Sm7Mo7O30 in P-1
functional: r2SCAN+U
compression modulus: 96 GPa

LiGa2Al in P4/mmm, (311) surface
functional: DFT-r2SCAN
E_surf: 0.78 J m⁻²

monoclinic Bi2Ti2O7 in P2_1
functional: r2SCAN+U
theoretical density: 7.36 g cm⁻³
signed distance to the hull of all other phases (positive above): 19 meV/atom

trigonal KGa3SnP4 in P3m1, (0001) surface
functional: r2SCAN+rVV10
remark: may be polar
E_surf: 0.68 J m⁻²

orthorhombic K5InSe4 in Pbca, temperature: 300
functional: Boltzmann equation in r2SCAN+rVV10
r2SCAN+vdW average phonon linewidth-to-frequency ratio at room temperature: 5.6 %
wave-like tunneling fraction of the lattice thermal conductivity at room temperature from r2SCAN with van der Waals corrections: 62 %

trigonal GaHfN2 in P3m1
functional: r2SCAN+rVV10
E_f: -0.94 eV/atom

orthorhombic WPtP in Pnma, (001) surface
functional: DFT-PBEsol
work function φ: 5.09 eV

orthorhombic V2Mo3O14 in Pna2_1
functional: r2SCAN+U
G: 37 GPa
modulus of elasticity: 87 GPa

rhombohedral BiTe in R-3m
functional: r2SCAN+rVV10, for the best-conducting or the mean polarisation
energy of the first plasmon for the polarisation of highest conductivity or averaged over polarisations: 5.44 eV

triclinic Ga3Si6P3N16 in P1, (1-10) surface
functional: DFT-r2SCAN
remark: may be polar
E_surf: 2.49 J m⁻²

Sr3Sc4O9 in R3
functional: DFT-r2SCAN
magnetic moment: 0.00 μB per atom

rhombohedral YZrCoNiSb2 in R3m, temperature: 300
functional: Boltzmann equation in r2SCAN
mean phonon thermal conductivity at room temperature calculated with the r2SCAN functional: 10.7 W/mK
minimum over directions of the lattice thermal conductivity κl at room temperature from r2SCAN Boltzmann transport: 9.47 W/mK
r2SCAN Boltzmann-transport lattice thermal conductivity anisotropy (highest/lowest direction) at room temperature: 1.20
mean fractional phonon linewidth at room temperature from r²SCAN Boltzmann transport calculations: 0.56 %
wave-like tunneling fraction of the lattice thermal conductivity at room temperature from the Boltzmann transport equation with r2SCAN: 1.34 %

orthorhombic Zn2MnO3 in Cmc2_1
functional: HSE06+D3
mean atomic volume: 12.1 Å³/atom

LaAlTeO6 in P-6c2
functional: DFT-HSE06
computed smallest direct gap: 5.72 eV

orthorhombic ZrNb2Be2Ge2 in Immm
functional: DFT-PBEsol
theoretical density: 7.19 g cm⁻³
signed distance to the hull of all other phases (positive above): 20 meV/atom
D(EF): 0.25 per eV per atom

rhombohedral HgHf3Te6 in R3m
functional: r2SCAN+rVV10
spectral bandwidth of optical hyperbolicity: 0.00 eV
chroma in the L*a*b* color space: 26
L*: 70
a*: 4
b* (yellowness/blueness): 26
flat-surface absorptance averaged over the solar spectrum: 58 %